hafnium gallium nitride Hf$_3$GaN (space group Cmcm) by r2SCAN+rVV10, for the best-conducting or the mean polarisation (remark: above a zero of ε1 at 1.62 eV that is too damped to count) -> lowest plasmon energy for the electric field along the most conductive direction or averaged over directions 16.90 eV
Ti$_3$GeO$_8$ (space group Cmmm), temperature: 300 by Boltzmann equation in r2SCAN+U+rVV10 -> orientation-averaged phonon thermal conductivity at 300 K calculated with vdW-corrected r²SCAN+U 8.5 W/m-K, κ$_{lat}$ along the lowest-conductivity axis (T = 300 K, BTE, r²SCAN+U) 6.99 W/m-K, ratio of κ$_{ph}$ along the most conductive direction to that along the least conductive (300 K, Boltzmann equation, r²SCAN+U) 1.42, mean fractional linewidth ⟨Γ/ω⟩ at T = 300 K from the r2SCAN+U phonon Boltzmann equation 4.15 %, off-diagonal share of the phonon thermal conductivity at 300 K in an r2SCAN+U BTE calculation 11.32 %
lanthanum bismuth telluride La$_3$BiTe$_2$ (space group Cmmm) by r2SCAN -> computed energy gap 0.0 eV
silver bismuth telluride AgBiTe$_2$ (space group R$\bar{3}$m) by r2SCAN -> bulk modulus 51 GPa
Fe$_3$Pt$_4$Cu intermetallic (space group P4/mmm) by r2SCAN -> D$_{calc}$ 15.22 g/cm³, energy above the lowest-energy combination of other phases 22 meV per atom, cohesive energy per atom 5.39 eV per atom, N(E$_F$) 0.59 per eV per atom
Y$_2$Pd$_7$Al$_{12}$ intermetallic (space group P$\bar{6}$) by HSE06, intrinsic part, bands filled at 300 K -> spin Hall conductivity (HSE06) 8 ħ/e S/cm, collinear spin Hall conductivity from HSE06 with spins parallel to the spin current 366 ħ/e S/cm
MAX-phase Zr$_2$InN by r2SCAN -> bulk modulus 143 GPa
Ba3Mn2O8 (space group R-3m) by PBEsol, harmonic -> PBEsol frequency of the lowest zone-center optical mode (imaginary given as negative) 28 cm^-1, PBEsol wavenumber of the highest mode at q = 0 with no LO-TO correction 830 cm^-1, lowest cell-doubling zone-boundary phonon frequency from PBEsol (imaginary frequencies given as negative) -13 cm^-1, PBEsol frequency of the most unstable phonon mode (negative, or 0 if no mode is unstable) -13 cm^-1, maximum lattice vibrational frequency at the PBEsol level 880 cm^-1